compound  system  theory  remark  theoretical transition-state bandgap of the thin slab with surface states [eV]
Ge(110), with one H on each top Ge atom  etch step (*Ge)(*GeH)2Ge(OH) + H2O(g) → (*GeH)2Ge(OH)2 + *GeH (H2O breaking the Ge-Ge back bond), 1.36 nm² cell  HSE06-D3(BJ)//r2SCAN+rVV10  its k-points omit Γ, so the gap may be too wide; the saddle covers only part of the step  2.30